Computed values

* HfCuGe (I4/mmm): DFT-r2SCAN volume 15.9 Å³/atom
* Ba3GaGe3 (Imm2, orthorhombic): DFT-r2SCAN volume 30.8 Å³/atom
* CoNi (R-3m, rhombohedral): PBEsol+DMFT at 600 K with a fixed double counting, paramagnetic PM-state E_gap (DMFT) 0.0 eV, effective mass enhancement from dynamical mean-field theory 2.18, DMFT Sommerfeld coefficient Cel/T per formula unit 32.2 mJ/(mol K²), maximum DMFT instantaneous local moment √⟨m_z²⟩ 1.65 Bohr magnetons, maximum single-axis long-lived local moment of the paramagnetic phase from DMFT 0.89 Bohr magnetons
* Y2Co5B4 (Fmmm): DFT-r2SCAN bulk modulus 192 GPa